formula  symmetry  system  theory  remark  result
NbI<sub>5</sub> adsorbed on I-precovered (5.2 nm⁻²) Si-terminated NbSi<sub>2</sub>(10-12)  -  A = 1.53 nm²  rev-vdW-DF2  it may split as it lands  nearest-neighbour I_ads–Si_surf distance 2.74 Å; longest Nb–I bond in the adsorbed species 3.02 Å
interstitial fluorine in amorphous indium gallium zinc oxide (In:Ga:Zn = 5:1:6)  -  site where it relaxes to a fluoride ion in the -1 charge state, F coordinated to two Zn (2.07, 2.11 Å) and one In (2.19 Å), Fermi level at the CBM, referenced to ½F<sub>2</sub>  HSE06  a learned potential made the glass; not checked against measurements; one site in one model  E^f (q = -1) -3.17 eV
SiH<sub>2</sub>Cl<sub>2</sub> adsorbed on Br-precovered (7.9 nm⁻²) Si-terminated TaSi<sub>2</sub>(10-12)  -  A = 1.53 nm²  optB88-vdW//rev-vdW-DF2  the same calculation in rev-vdW-DF2 missed its lab check on clean surfaces; the surface itself rearranges; an adsorbed state may be short-lived; it may split as it lands; the layer has a lower arrangement that the search missed; may include a further rebuilding of the surface  adsorption energy, with more negative values meaning stronger binding -0.43 eV
the gas-phase protolysis Si(OCH3)4 + PH3 → CH3OSi(OCH3)(PH2)OCH3 + CH3OH  -  -  PBE0-D3(BJ)//ωB97X-D3(BJ)  the same calculation in ωB97M-V missed its lab check on activation energies  enthalpic barrier at 298 K from infinitely separated reactants along the singlet reaction path 191.3 kJ/mol
amorphous Ga2O3  -  Ga atom (bonded to 4 O; to 5 O without the defect; 3.44 Å from the defect) at interstitial H (charge +1; as a hydroxyl; nearest metals Ga at 2.4 Å, Ga at 2.4 Å, Ga at 2.8 Å, Ga at 3.0 Å and Ga at 3.3 Å)  r²SCAN  not checked against measurements; a learned potential made the glass; without the cell's charged background, about 0.2 eV higher per unit of positive charge; with the core hole its sign may differ  initial-state ΔBE(Ga 1s) vs. the Ga mean in the defect-free film 0.66 eV; initial-state Ga 1s core-level binding energy shift relative to the same atom in the defect-free structure 0.28 eV
entrance-channel complex of the gas-phase HfHI<sub>3</sub> + AlH<sub>3</sub> → HfH<sub>2</sub>I<sub>2</sub> + AlH<sub>2</sub>I exchange reaction  -  spin multiplicity 1  PW6B95-D3(BJ)//ωB97X-D3(BJ)  not checked against measurements  enthalpy at 298 K with respect to the infinitely separated reactants -179.2 kJ/mol
first transition state in the aqueous cleavage of the Si-O bond of Si(OH)2F-OH by HF2⁻ with NH4⁺  -  3 further explicit waters, etchant at 1 mol/L, its parts already together, associative path; at this point: Si-F forms and H transfer  B3LYP-D4/C-PCM  -  length of the Si–O bond to the leaving group 1.654 Å; magnitude of the imaginary frequency ν‡ 184 1/cm; Si···F distance for the bond being formed 2.205 Å; entering group–reaction centre–leaving group angle 82 degrees
beta-Si3N4  P63/m  interstitial Fe, neutral, 2 unpaired electrons, 1e20 defects/cm³, 300 K, relaxation-time approximation  HSE06 (partly with r2SCAN force constants) + T-matrix and Boltzmann transport  the same calculation in r2SCAN missed its lab check; leaves out scattering by the defect's spin or reorientation; may not be converged in the phonon mesh; this method makes the pure crystal's conductivity far too high  frequency up to which the spectral thermal conductivity integrates to 50% of κ<sub>lat</sub> 5.2 THz; phonon mean free path at 50% cumulative thermal conductivity 180 nm
amorphous Ga-Zn mixed oxide with a molar Ga-to-Zn ratio of 1:1  -  O atom (bonded to 2 Ga and 1 Zn at 1.84 to 1.99 Å) (the higher in coupling of 2 such), non-defective cell, melt-quench realization 6  r2SCAN with semicore states  such values missed their lab check; a learned potential made the glass  nuclear quadrupole coupling constant C_Q of ¹⁷O 5.26 MHz
system of one Se atom and a single unsupported 1H-MoS<sub>2</sub> sheet without defects  -  -  rev-vdW-DF2 on r2SCAN+rVV10 geometries  r2SCAN+rVV10 missed the one such barrier measured; bonds of the sheet break open; the guest pulls one of the sheet's atoms from its place; the atom probably desorbs more easily than it passes; partly strain, at r2SCAN+rVV10's lattice constant  energy barrier for passing through the sheet from the landing site 6.61 eV
reaction IrCl3* → IrCl2* + Cl* on Si-terminated IrSi(011) (axes b < a < c) precovered with 3.8 N(CH3)2 per nm²  -  A = 1.57 nm²  harmonic transition-state theory on rev-vdW-DF2  this method missed its lab check on clean surfaces' barriers; the saddle has no imaginary mode on a rigid slab; the layer rearranges into a higher form than its reference, and a lower one may exist; an earlier saddle may be higher; may be too fast, as any rise to the separated fragments isn't counted  log10 of the probability of reaction per impinging gas molecule at 300 °C, provided the layer does not block it 0.0
2H-WSe2 (P63/mmc) with V on 4.17% of the W sites (6.7×10²⁰ cm⁻³)  -  bulk layered crystal, periodic array of neutral dopants, at the undoped r2SCAN+rVV10 lattice, no spin-orbit coupling  r2SCAN on r2SCAN+rVV10 geometries  not checked against measurements; the sampled k-points may miss some valleys  distance of E<sub>F</sub> below the VB edge 0.254 eV; distance of the Fermi level below the bottom of the conduction band 1.341 eV